First-principles data

Crystal & Space group & Theory & Bulk modulus K [GPa] \\
\hline
TiMo2Ni9 & Fmmm & PET-OMat-S (machine-learned potential) & 211 \\
Al3BN2As2 & Cm & PET-MAD-S 1.6 (machine-learned potential) & 127 \\
InGa2Al2P5 & Cm & PET-OMat-S (machine-learned potential) & 74 \\
Ca3SbIBr2 & P4/mmm & HSE & 31 \\
Ra3SrO4 & Cmmm & GGA-PBEsol & 73 \\
Ti3NbCN3 & R3m & GGA-PBEsol & 299 \\
LaBiGa2O6 & R3 & SevenNet-l3i5 (machine-learned potential) & 128 \\
HfZrGeN & P-6m2 & MACE-MPA-0 (machine-learned potential) & 167 \\
LiSc3Pd4 & Im-3m & PET-OMAD-S (machine-learned potential) & 102 \\
VMo2Mn & F-43m & HSE & 265 \\
ZnTlAlS4 & I-4 & PET-OMAD-S (machine-learned potential) & 39 \\
YHI2 & P6_3/mmc & optB88-vdW & 29 \\